First-principles data

Crystal; Symmetry; Functional; Result
La2Ag2Ti2GeO10; I4/mmm; r2SCAN; calculated smallest direct gap 2.84 eV
(010) Ba2Sc2O5 surface; Pbam; r2SCAN; ionization energy 4.56 eV
Sr2Ir3Ge3; P6_3/mcm; r2SCAN+rVV10; "G 35 GPa; elastic modulus 93 GPa"
KSr15MgAl7Nb8O48; R3m; r2SCAN; calculated Eg 0.00 eV
AcAlN2; P21/c; r2SCAN; "G 43 GPa; elastic modulus 113 GPa"
NaHg2InS4; I-4; r2SCAN+rVV10; formation energy -0.60 eV/atom
Sc2SnO5; Pnnm; r2SCAN; calculated smallest direct gap 3.80 eV
(001) TlV8Se14S2 surface; Pm; r2SCAN; "adsorption energy E_ads of H at the r2SCAN level -0.35 eV; adsorption energy of OH calculated with the r²SCAN functional 0.81 eV"